Computed values

DFT-PBE run on HfZrSeS3, sheet finished: EA = 5.26 eV
DFT (LDA) run on GaAl5N5P (space group P3m1), Hg substituting for Al (site 2 of 5), 1 in 15 finished: lattice parameter a = 3.197 Å, lattice constant c = 16.07 Å, avg. dopant–NN distance (4 neighbors) = 2.244 Å, change in cell volume per atom = 2.580 %
DFT-PBE run on thortveitite-type Ge2In2O7 (space group C2/m) finished: minimum interatomic distance = 1.744 Å
DFT-PBE run on HfN3Zr2 (space group P-6m2) finished: N(E) within ~0.4 eV of EF = 0.255 states/eV per atom
PET-OMat-S (machine-learned potential) run on As6In7P (space group R3), neutral P-on-In antisite defect (P_{In}) (site 2 of 3), relative to the pure elements, supercell of 28 atoms finished: E_f = 1.81 eV
r²SCAN+rVV10 run on SSeTi (space group R3m), isolated sheet, 1L finished: EA = 5.73 eV
DFT-PBEsol run on Ta5Si3 (space group Fmmm) finished: N(E) within ~0.4 eV of EF = 0.346 states/eV per atom
RPBE run on Si6VW2 (space group Fmmm), (001) surface, thickness t = 20.4 Å finished: computed E_gap = 0.00 eV
DFT-PBEsol run on S2Se3TeZn6 (space group Pm) finished: effective mass of electrons = 0.11 mₑ
EAM (force field) run on MoTi (space group Cmmm), (100) surface, thickness t = 11.1 Å finished: surface energy σ = 2.02 J/m2
HSE06@PBE run on S2Zr (space group P-3m1) finished: computed smallest valence-to-conduction band gap at the same k-point = 2.569 eV
DFT-PBEsol run on AlGaP2 (space group R3m), (11-20) surface, thickness t = 11.6 Å finished: surface energy σ = 0.94 J/m2
PBE+D3 run on In2SeS (space group P3m1), sheet, 2 layers (remark: doubtful) finished: valence band maximum below the vacuum level = 5.98 eV
DFT-PBEsol run on BiSbSe4Tl2 (space group C2/m), (010) surface, thickness t = 4.2 Å finished: surface energy σ = 0.24 J/m2
optB86b-vdW run on Mo2S7SeW2 (space group Pm), neutral S-on-Mo antisite defect (S_{Mo}) (next to 6 S), relative to the pure elements, supercell of 24 atoms (remark: doubtful: it includes the strain energy of another functional's geometry) finished: E_f = 5.90 eV
DFT-r2SCAN run on InSbSe2Te, Sn-on-Sb substitution (Sn_{Sb}) in a sheet, dopant: Sn, 25% (remark: doubtful) finished: WF = 5.24 eV